{"compound": "TaPtSe2Te2", "space_group": "P-3m1", "system": "phosphorus on the selenium site (P_Se), site fraction 1/8", "method": "BEEF-vdW", "ΔE_sub [eV]": 0.5}
{"compound": "ScCuSnSe2Te", "space_group": "Cmcm", "system": "Ga substituting for Sn, 1 in 6", "method": "HSE06 hybrid DFT", "ΔE_sub [eV]": 0.2}
{"compound": "GaAl5As3Sb3", "space_group": "P3m1", "system": "germanium on the arsenic site (Ge_As) (next to 1 Al and 3 Ga), site fraction 1/12", "method": "HSE06 hybrid DFT", "ΔE_sub [eV]": 1.5}
{"compound": "zinc telluride", "space_group": "Pmmn", "system": "cadmium on the zinc site (Cd_Zn) (site 1 of 2), site fraction 1/12", "method": "HSE06 hybrid DFT", "remark": "doubtful: it includes the strain energy of another functional's geometry", "ΔE_sub [eV]": 0.2}
{"compound": "CeH2P2O6", "system": "Ta substituting for Ce in a sheet, 1 in 4", "method": "PET-OMat-S+D3(BJ) (machine-learned potential)", "ΔE_sub [eV]": 1.2}
{"compound": "WZn6", "space_group": "Fm-3m", "system": "Ag substituting for Zn, 1 in 24", "method": "r2SCAN-L", "remark": "doubtful: it includes the strain energy of another functional's geometry", "ΔE_sub [eV]": 1.1}
{"compound": "ordered Cd0.5Hg0.5S0.5Se0.5", "space_group": "Cm", "system": "bromine on the sulfur site (Br_S) (site 1 of 4), site fraction 1/8", "method": "MACE-MPA-0+D3(BJ) (machine-learned potential)", "ΔE_sub [eV]": -0.3}
{"compound": "SrLa3Al8", "space_group": "P3m1", "system": "silicon on the aluminum site (Si_Al) (site 1 of 4), site fraction 1/24", "method": "GGA-PBEsol", "ΔE_sub [eV]": -0.2}
{"compound": "alpha-cadmium diphosphide", "system": "lithium on the cadmium site (Li_Cd), site fraction 1/8", "method": "r2SCAN meta-GGA", "ΔE_sub [eV]": 0.2}
{"compound": "In4NP2As", "space_group": "P1", "system": "iron on the indium site (Fe_In) (site 3 of 4), site fraction 1/16", "method": "GGA-PBEsol", "ΔE_sub [eV]": 1.7}
{"compound": "Hg5ZnTe6", "space_group": "P3m1", "system": "cadmium on the mercury site (Cd_Hg) (site 3 of 5), site fraction 1/15", "method": "DFT-LDA", "remark": "doubtful: it includes the strain energy of another functional's geometry", "ΔE_sub [eV]": -0.4}
{"compound": "Ba2LaPd4Sn3", "space_group": "C222", "system": "calcium on the barium site (Ca_Ba), site fraction 1/6", "method": "GGA-PBEsol", "ΔE_sub [eV]": 0.2}
{"compound": "WMoPtAl9", "space_group": "P312", "system": "tin on the aluminum site (Sn_Al) (site 4 of 4), site fraction 1/27", "method": "BEEF-vdW", "ΔE_sub [eV]": 1.2}
{"compound": "ordered In0.25Ga0.5Al0.25P", "space_group": "P-42m", "system": "mercury on the gallium site (Hg_Ga), site fraction 1/8", "method": "r2SCAN meta-GGA", "remark": "doubtful", "ΔE_sub [eV]": 2.1}
{"compound": "Cr3Si-type Nb3Rh", "system": "tin on the rhodium site (Sn_Rh), site fraction 1/8", "method": "r2SCAN+SOC", "ΔE_sub [eV]": 0.8}
{"compound": "Hf5Fe2Au", "space_group": "I4/mcm", "system": "Zr substituting for Hf (14-fold site), 1 in 20", "method": "PET-OMat-S (machine-learned potential)", "ΔE_sub [eV]": 0.2}
{"compound": "Zr2BiAs", "space_group": "P63/mmc", "system": "magnesium on the bismuth site (Mg_Bi), site fraction 1/8", "method": "rev-vdW-DF2", "remark": "doubtful: it includes the strain energy of another functional's geometry", "ΔE_sub [eV]": 2.0}
{"compound": "Sc2Zn2O5", "space_group": "R3m", "system": "Y substituting for Sc (5-fold site), 1 in 8", "method": "HSE06 hybrid DFT", "ΔE_sub [eV]": 1.2}
{"compound": "IrCo4Cu3Al8", "space_group": "Pmm2", "system": "Li substituting for Cu (next to 8 Al, 5 Cu and 1 Ir), 1 in 6", "method": "DFT-LDA", "remark": "doubtful: it includes the strain energy of another functional's geometry", "ΔE_sub [eV]": 0.1}
{"compound": "ScRh3B4", "space_group": "P63/m", "system": "magnesium on the scandium site (Mg_Sc), site fraction 1/4", "method": "HSE06 hybrid DFT", "ΔE_sub [eV]": 2.2}
{"compound": "CuSbTe", "space_group": "Pnma", "system": "zinc on the copper site (Zn_Cu), site fraction 1/8", "method": "BEEF-vdW", "ΔE_sub [eV]": 0.0}
{"compound": "ordered SnS1.5Se0.5", "system": "antimony on the selenium site (Sb_Se) in a sheet, site fraction 1/6", "method": "HSE06 hybrid DFT", "remark": "doubtful: it includes the strain energy of another functional's geometry", "ΔE_sub [eV]": 2.2}
{"compound": "SiGe", "space_group": "R3", "system": "Co substituting for Si (site 3 of 4), 1 in 24", "method": "r2SCAN meta-GGA", "ΔE_sub [eV]": 1.7}
{"compound": "LaBS₃", "space_group": "C2/m", "system": "Zn replacing B, 1 in 8", "method": "GGA-PBEsol", "ΔE_sub [eV]": 1.0}
{"compound": "TiZrCN", "space_group": "R3m", "system": "selenium on the nitrogen site (Se_N), site fraction 1/7", "method": "TPSS", "remark": "doubtful: it includes the strain energy of another functional's geometry", "ΔE_sub [eV]": 3.3}
{"compound": "Sc2Pt5Ge", "space_group": "Pbam", "system": "lutetium on the scandium site (Lu_Sc), site fraction 1/8", "method": "PET-OMat-S (machine-learned potential)", "ΔE_sub [eV]": -0.1}
{"compound": "Pb4Sn3S6Se", "space_group": "Cm", "system": "gold on the lead site (Au_Pb) (site 1 of 4), site fraction 1/12", "method": "rev-vdW-DF2", "remark": "doubtful: it includes the strain energy of another functional's geometry", "ΔE_sub [eV]": 1.7}
{"compound": "WO3", "space_group": "P63/mcm", "system": "Cl substituting for O (next to 1 W), 1 in 18", "method": "rVV10", "remark": "doubtful: it includes the strain energy of another functional's geometry", "ΔE_sub [eV]": 1.8}
{"compound": "Ca2PdZn4Si3", "space_group": "P-4m2", "system": "strontium on the calcium site (Sr_Ca), site fraction 1/8", "method": "HSE06 hybrid DFT", "ΔE_sub [eV]": 0.0}
{"compound": "Fr2LiYAt6", "space_group": "Fm-3m", "system": "Se substituting for At, 1 in 24", "method": "mBEEF", "remark": "doubtful: it includes the strain energy of another functional's geometry", "ΔE_sub [eV]": 1.8}
{"compound": "Sc2SbSe", "space_group": "Pnma", "system": "tin on the antimony site (Sn_Sb), site fraction 1/8", "method": "PET-OMAD-S (machine-learned potential)", "ΔE_sub [eV]": 0.7}
{"compound": "HfZr2C3", "space_group": "I4/mmm", "system": "boron on the carbon site (B_C) (next to 4 Hf and 2 Zr), site fraction 1/15", "method": "GGA-PBEsol", "ΔE_sub [eV]": 1.1}